Simulation summary

Q: What does DFT (r2SCAN) give for a Ga atom (bonded to 4 O; to 5 O without the defect; 2.41 Å from the defect) at interstitial H (charge +1; as a hydroxyl; nearest metals Ga at 2.4 Å, Zn at 2.5 Å, In at 2.6 Å, In at 3.1 Å and Zn at 3.1 Å) in a-InGaZnO4 model prepared by cooling at 3 K/ps (remark: not checked against measurements; a learned potential made the glass; without the cell's charged background, about 0.2 eV higher per unit of positive charge; with the core hole its sign may differ)?
A: The initial-state Ga 1s binding-energy shift (relative to its element's mean in the defect-free film) is 0.28 eV and the initial-state Ga 1s binding-energy shift (relative to the same atom without the defect) is 0.39 eV.

Q: What does DFT (r2SCAN) give for a Ga atom (bonded to 5 O; 3.60 Å from the defect) at interstitial H (charge +1; as a hydroxyl; nearest metals Ga at 2.3 Å, Ga at 2.6 Å, Ga at 2.7 Å, Ga at 2.7 Å and Ga at 2.9 Å) in a-Ga2O3 (remark: not checked against measurements; a learned potential made the glass; without the cell's charged background, about 0.2 eV higher per unit of positive charge; with the core hole its sign may differ)?
A: The initial-state Ga 1s binding-energy shift (relative to its element's mean in the defect-free film) is -0.33 eV and the initial-state Ga 1s binding-energy shift (relative to the same atom without the defect) is 0.13 eV.

Q: What does DFT (r2SCAN) give for a Ga atom (with a share of the trapped electrons; neighbours O at 1.82, 1.88 and 1.93 Å; nearest metal Ga at 2.44 Å; 5.41 Å from the defect) at interstitial H (charge -1; as a hydroxyl; nearest metals Ga at 2.4 Å, Zn at 2.5 Å, Zn at 2.7 Å, Ga at 3.2 Å and Ga at 3.2 Å) in gallium zinc oxide (amorphous, 2 Ga per 1 Zn) (remark: not checked against measurements; a learned potential made the glass; metals trap two of the electrons; without the cell's charged background, about 0.2 eV higher per unit of positive charge; with the core hole its sign may differ)?
A: The initial-state Ga 1s binding-energy shift (relative to its element's mean in the defect-free film) is -0.39 eV and the initial-state Ga 1s binding-energy shift (relative to the same atom without the defect) is -0.01 eV.

Q: What does DFT (r2SCAN) give for a Ga atom (bonded to 4 O; 2.85 Å from the defect) at interstitial H (charge -1; as H on metal; nearest metals Ga at 1.5 Å, Ga at 2.5 Å, Ga at 2.8 Å, Ga at 2.9 Å and Ga at 2.9 Å) in gallium zinc oxide (amorphous, 5 Ga per 1 Zn) (remark: not checked against measurements; a learned potential made the glass; usually not the lowest form at this charge; includes a lasting rearrangement of the glass; without the cell's charged background, about 0.2 eV higher per unit of positive charge; with the core hole its sign may differ)?
A: The initial-state Ga 1s binding-energy shift (relative to its element's mean in the defect-free film) is -0.30 eV and the initial-state Ga 1s binding-energy shift (relative to the same atom without the defect) is 0.00 eV.